DFT results

| compound | symmetry | case | theory | remark | result |
|---|---|---|---|---|---|
| gallium nitride | - | Sc-F pair (Sc(Ga)–F(i)), total magnetization (μB): 0 for q = +1, 1 for q = 0 | hybrid DFT (HSE06) | the same atoms are lower as another defect; one charge is never the lowest (negative U); one vibration describes it poorly; such values missed their lab check | effective phonon frequency ħΩ for charge state +1 in the +1/0 configuration coordinate diagram 27 meV; effective phonon frequency ħΩ for charge state 0 in the +1/0 configuration coordinate diagram 34 meV |
| ordered Hf0.5Zr0.5O2 | Pc | Mg-vacancy pair (Mg(Hf)–V(O)), on the O sublattice with 2 Hf and 1 Zr neighbours, average bond length 2.11 Å, total magnetization 1 μB for q = +1 and 0 μB for q = 0 | DD-r2SCAN | one charge is never the lowest (negative U); such values missed their lab check | effective phonon frequency ħΩ for charge state +1 in the +1/0 configuration coordinate diagram 34 meV; reorganization energy in charge state 0, from the optimized geometry of charge state +1 1.47 eV; Huang–Rhys factor S for relaxation in charge state 0 from the geometry of charge state +1 35; effective phonon frequency ħΩ for charge state 0 in the +1/0 configuration coordinate diagram 38 meV; emission bandwidth at 0 K for electron capture by a center of charge +1 0.59 eV |
| monoclinic hafnium oxide | - | vacancy-H pair (V(Hf)–H(i)), overall spin moment 0 μB when the defect charge is +1, 1 μB when it is 0, metastable arrangement when it is +1 | DD-r2SCAN | may be a broken-symmetry spin state; such values missed their lab check | effective phonon frequency ħΩ for charge state +1 in the +1/0 configuration coordinate diagram 25 meV; reorganization energy in charge state 0, from the optimized geometry of charge state +1 1.25 eV; Huang–Rhys factor S for relaxation in charge state 0 from the geometry of charge state +1 39; effective phonon frequency ħΩ for charge state 0 in the +1/0 configuration coordinate diagram 27 meV; emission bandwidth at 0 K for electron capture by a center of charge +1 0.51 eV |
| zinc telluride | - | Zn vacancy (V(Zn)), total magnetization (μB): 0 for q = 0, 1 for q = -1 | hybrid DFT (HSE06) | the spin is unsure; one vibration describes it poorly; such values missed their lab check | effective phonon frequency ħΩ for charge state 0 in the 0/-1 configuration coordinate diagram 15 meV; Huang–Rhys factor S for relaxation in charge state -1 from the geometry of charge state 0 92; effective phonon frequency ħΩ for charge state -1 in the 0/-1 configuration coordinate diagram 16 meV; emission bandwidth at 0 K for electron capture by a center of charge 0 0.23 eV |
| fluorite calcium fluoride | - | Ca vacancy (V(Ca)), total magnetization (μB): 1 for q = +1, 0 for q = 0 | hybrid DFT (HSE06) | one vibration describes it poorly; such values missed their lab check | effective phonon frequency ħΩ for charge state +1 in the +1/0 configuration coordinate diagram 42 meV; Huang–Rhys factor S for relaxation in charge state 0 from the geometry of charge state +1 100; effective phonon frequency ħΩ for charge state 0 in the +1/0 configuration coordinate diagram 33 meV; emission bandwidth at 0 K for electron capture by a center of charge +1 0.97 eV |
| InGaZnO4 | P2/m | Sn on Ga's site next to a vacancy of In, with its cations ordered, on the In site with 6 O neighbours at a mean 2.19 Å, net spin 2 μB at charge +2 and 1 μB at charge +1 | hybrid DFT (HSE06) | the same atoms are lower as another defect; such values missed their lab check | effective phonon frequency ħΩ for charge state +2 in the +2/+1 configuration coordinate diagram 27 meV; reorganization energy in charge state +1, from the optimized geometry of charge state +2 1.20 eV; Huang–Rhys factor S for relaxation in charge state +1 from the geometry of charge state +2 33; effective phonon frequency ħΩ for charge state +1 in the +2/+1 configuration coordinate diagram 32 meV; emission bandwidth at 0 K for electron capture by a center of charge +2 0.50 eV |